DFT results

compound, space group, case, method, remark, result
manganese mercury sulfide (MnHgS₂), "P3m1, no. 156", -, DFT (LDA), not the ground state, largest local spin magnetic moment μ_spin 4.136 μB
europium nickel carbide (EuNi₃C), "Imma, no. 74", -, PBE+U, -, largest local spin magnetic moment μ_spin 6.710 μB
CdMnGeO4, Imma, "+2.4% biaxial strain in the (001) plane, other dimensions held", DFT-PBEsol, -, largest local spin magnetic moment μ_spin 3.892 μB; strain energy 11.14 meV/atom; mean in-plane normal stress in the tension-positive convention 6.289 GPa
rubidium yttrium chromium oxide (RbYCr₂O₆), "P4/mmm, no. 123", AFM stacking of FM (110) layers, DFT-HSE06, -, largest local spin magnetic moment μ_spin 1.790 μB